Q: What does r2SCANh give for orthorhombic FeLa₃O₆ (No. 36) (remark: the magnetic order is undecided)?
A: The net magnetic moment is 0.50 μB/atom.